Simulation summary

formula; symmetry; system; functional; remark; result
Si42C10O64 model of amorphous silicon oxycarbide containing 9 at.% carbon and no hydrogen; -; one NH3 molecule, site of lowest insertion energy in one supercell, nearest atom of the unperturbed glass 2.19 Å from its center, tightest contact N–Si 1.98 Å; r²SCAN on r²SCAN+rVV10 geometries; "not checked against measurements; the glass is a bond-switching model; for the intact gas, which may also react with the glass"; solution energy (from the free gas, negative if bound) -0.64 eV
trigonal Ta2N; P-31m; ruthenium replacing nitrogen (Ru_N), most stable of the symmetry-inequivalent sites, chemical-potential limits from the pure elements or the onset of spontaneous vacancies, other compounds neglected; RPBE on r²SCAN geometries; not checked against measurements; "solution energy (Ta-rich, Ru from bulk Ru) 4.14 eV; solution energy (N-rich, Ru from bulk Ru) 6.49 eV"
orthorhombic NiSi; Pnma; molybdenum replacing nickel (Mo_Ni); optB86b-vdW on r²SCAN geometries; not checked against measurements; solution energy (against bulk Mo and bulk Ni) 1.45 eV
orthorhombic TiSi2; Fddd; phosphorus interstitial (P_i), most stable site, P takes a site of Si and pushes that atom out, P next to 4 Si and 4 Ti, host Si displaced off the lattice sites, P taken from PH3 with release of H2; r²SCAN; "not checked against measurements; a lower, broken-up form of the interstitial isn't counted"; "solution energy (without zero-point energy) 2.22 eV; solution energy (with zero-point energy) 2.03 eV"
organosilicate glass (SiCOH) with one methyl group to three Si (modelled as Si30C10O55H30); -; one triplet O2 molecule, at one cell's lowest site, centred 2.75 Å from the nearest atom of the undisturbed glass, closest contact O to H 2.55 Å; PBE0-D3(BJ) on r²SCAN+rVV10 geometries; "not checked against measurements; the glass is a bond-switching model; the search can miss sites where the gas takes an electron or reacts"; solution energy (from the free gas, negative if bound) -0.18 eV
hydrogenated amorphous silicon carbonitride (a-SiCN:H, 39 at.% H, Si36N22C28H54 cell); -; one Ar atom, site of lowest insertion energy in one supercell, nearest atom of the unperturbed glass 2.94 Å from its center, tightest contact Ar–H 2.95 Å; PBE0-D3(BJ) on r²SCAN+rVV10 geometries; "not checked against measurements; the glass is a bond-switching model"; solution energy (from the free gas, negative if bound) -0.25 eV
Al_i in CDO (SiCOH), CH3/Si = 2/3; -; q = +2, midgap Fermi level, mean over the most stable site in each supercell; PBEsol on r²SCAN geometries; "not checked against measurements; the glass is a bond-switching model"; "solution energy (against bulk Al) 3.50 eV; solution energy (against a free Al atom) -0.30 eV"
rhodium interstitial in amorphous W4N; -; relaxed from the largest voids, site-averaged; r²SCAN; "not checked against measurements; a learned potential made the glass"; solution energy (against bulk Rh) 0.38 eV
CH2-bridged OSG (SiCOH) with CH2 at 25% of the bridging sites (modeled as Si32C16O48H32); -; one NH3 molecule, site of lowest insertion energy in one supercell, nearest atom of the unperturbed glass 2.53 Å from its center, tightest contact H–O 2.44 Å; PBE0-D3(BJ) on r²SCAN+rVV10 geometries; "not checked against measurements; the glass is a bond-switching model"; solution energy (from the free gas, negative if bound) -0.50 eV
cubic NiAl; Pm-3m; indium replacing aluminum (In_Al); RPBE on r²SCAN geometries; not checked against measurements; solution energy (against bulk In and bulk Al) 1.62 eV
amorphous SiO2; -; one HF molecule, at one cell's lowest site, centred 2.63 Å from the nearest atom of the undisturbed glass, closest contact H to O 1.73 Å; rev-vdW-DF2 on r²SCAN+rVV10 geometries; "not checked against measurements; a learned potential made the glass"; solution energy (from the free gas, negative if bound) -0.39 eV
TaN; P-6m2; F trapped at a vacancy of Ta, F next to 2 Ta and 4 N, including the vacancy's formation, F taken from F2 gas, removed Ta referred to the pure element; r²SCAN; not checked against measurements; "solution energy (without zero-point energy) 1.09 eV; solution energy (with zero-point energy) 1.15 eV"
cubic Al3Sc; Pm-3m; niobium replacing scandium (Nb_Sc), chemical potentials bounded by the elemental phases or spontaneous vacancy formation, competing compounds not considered; optB86b-vdW on r²SCAN geometries; not checked against measurements; "solution energy (Al-rich, Nb from bulk Nb) -1.12 eV; solution energy (Sc-rich, Nb from bulk Nb) 0.80 eV"
hexagonal Ti; P6_3/mmc; O trapped at a vacancy, O coordinated by 5 Ti, vacancy formation energy included, O from H2O releasing H2; r²SCAN; "not checked against measurements; a site further from the vacancy may bind it more"; "solution energy (without zero-point energy) -1.21 eV; solution energy (with zero-point energy) -1.43 eV"
Mo2N; I41/amd; Ti on Mo's site, rich limits set by the pure elements or spontaneous vacancies, ignoring other compounds; r²SCAN; "not checked against measurements; the host's order may not be its lowest; the perfect host can distort, which makes this less sure; may not be converged with the cell's size"; "solution energy (Mo-rich, Ti from bulk Ti) -2.84 eV; solution energy (N-rich, Ti from bulk Ti) -2.86 eV"
amorphous phase of TiO2; -; one Ar atom, site of lowest insertion energy in one supercell, nearest atom of the unperturbed glass 2.3 Å from its center, tightest contact Ar–O 2.58 Å; rev-vdW-DF2 on r²SCAN+rVV10 geometries; "not checked against measurements; a learned potential made the glass"; solution energy (from the free gas, negative if bound) 1.28 eV